Computed values

According to r²SCAN, Mg2Ag2Ga2SeS5 (space group P1) has a conduction-band effective mass of 0.21 m₀.